Simulation summary

With HSE06 on r2SCAN geometries, we obtain for an In atom (bonded to 5 O; 2.77 Å from the defect) at two interstitial H from a split H2 (charge 0; as one H on metal and a hydroxyl; the metals nearest to either H are In at 1.8 Å, Zn at 2.3 Å, Zn at 2.4 Å, In at 2.8 Å and In at 2.8 Å) in amorphous In-Zn oxide (In:Zn = 5:1) (remark: such values missed their lab check, which had only other elements; a learned potential made the glass) a ¹¹⁵In quadrupolar coupling constant C_Q of 316 MHz.
With HSE06 on r2SCAN geometries, we obtain for an In atom (bonded to 5 O; 2.54 Å from the defect) at interstitial H (charge +1; as a hydroxyl; nearest metals In at 2.5 Å, In at 2.6 Å, Zn at 2.7 Å, In at 2.8 Å and Zn at 2.9 Å) in indium zinc oxide (amorphous, 2 In per 1 Zn) (remark: such values missed their lab check, which had only other elements; a learned potential made the glass) a ¹¹⁵In quadrupolar coupling constant C_Q of -52 MHz.
Calculations on an In atom (with a share of the trapped electrons; neighbours O at 2.05, 2.06, 2.18 and 2.39 Å; nearest metal Ga at 2.66 Å; 1.82 Å from the defect) at an O vacancy holding one H (charge -1; as H on metal; the missing O was bonded to 3 In and 1 Ga; nearest metals Ga at 1.6 Å, In at 1.8 Å, In at 2.3 Å, In at 2.7 Å and In at 3.4 Å) in amorphous In-Ga-Zn oxide (In:Ga:Zn = 3:1:1) with LAK on r2SCAN geometries (remark: such values missed their lab check, which had only other elements; a learned potential made the glass; metals trap two of the electrons, and in HSE06 such forms are almost never as stable as charge +1) yield a ¹¹⁵In quadrupolar coupling constant C_Q of -233 MHz and a quadrupole asymmetry parameter η of 0.80.
With LAK on r2SCAN geometries, we obtain for an In atom (with a share of the trapped electrons; neighbours O at 2.11, 2.16, 2.22, 2.34 and 2.42 Å; nearest metal In at 2.90 Å; 2.87 Å from the defect) at interstitial H (charge -1; as a hydroxyl; nearest metals Zn at 2.3 Å, Zn at 2.4 Å, Zn at 2.5 Å, In at 2.9 Å and Zn at 2.9 Å) in In-Ga-Zn oxide (amorphous, 5:1:6 metal atomic ratio) (remark: such values missed their lab check, which had only other elements; a learned potential made the glass; it may ionize in a larger cell; metals trap two of the electrons, and in HSE06 such forms are almost never as stable as charge +1; includes a lasting rearrangement of the glass) a ¹¹⁵In quadrupolar coupling constant C_Q of 190 MHz and a quadrupole asymmetry parameter η of 0.61.
With r2SCAN, we obtain for an In atom (bonded to 6 O; 2.58 Å from the defect) at two interstitial H from a split H2 (charge 0; as one H on metal and a hydroxyl; the metals nearest to either H are In at 1.9 Å, In at 2.1 Å, In at 2.6 Å, In at 2.6 Å and In at 3.1 Å) in amorphous In₂O₃ (a-In₂O₃) (remark: such values missed their lab check, which had only other elements; a learned potential made the glass; includes a lasting rearrangement of the glass) a ¹¹⁵In quadrupolar coupling constant C_Q of -147 MHz and a quadrupole asymmetry parameter η of 0.38.
With r2SCAN, we obtain for an In atom (bonded to 6 O at 2.10 to 2.35 Å) in indium zinc oxide (amorphous, 1 In per 1 Zn) (pristine structure from quench run 5) (remark: such values missed their lab check, which had only other elements; a learned potential made the glass) a ¹¹⁵In quadrupolar coupling constant C_Q of 153 MHz and a quadrupole asymmetry parameter η of 0.43.
With HSE06 on r2SCAN geometries, we obtain for an In atom (bonded to 5 O and 1 H; to 6 O without the defect; 1.97 Å from the defect) at an O vacancy holding one H (charge +1; as H on metal; the missing O was bonded to 4 In; nearest metals In at 2.2 Å, In at 2.2 Å, In at 2.5 Å, In at 2.6 Å and Ga at 3.6 Å) in indium gallium oxide (amorphous, 2 In per 1 Ga) (remark: such values missed their lab check, which had only other elements; a learned potential made the glass) a ¹¹⁵In quadrupolar coupling constant C_Q of -100 MHz.
With HSE06 on r2SCAN geometries, we obtain for an In atom (with a share of the trapped electrons; neighbours O at 2.25, 2.26, 2.26 and 2.36 Å; nearest metal Zn at 3.04 Å; 1.9 Å from the defect) at an O vacancy with one H 2.6 Å away (charge -1; as H on metal; the missing O was bonded to 3 In; the metals nearest to the vacant site are In at 1.9 Å, In at 2.2 Å, In at 2.3 Å, In at 2.9 Å and Zn at 3.2 Å) in amorphous In-Ga-Zn oxide (In:Ga:Zn = 10:1:1) (remark: such values missed their lab check, which had only other elements; a learned potential made the glass; it may ionize in a larger cell; metals trap two of the electrons, and in HSE06 such forms are almost never as stable as charge +1) a ¹¹⁵In quadrupolar coupling constant C_Q of -212 MHz and a quadrupole asymmetry parameter η of 0.80.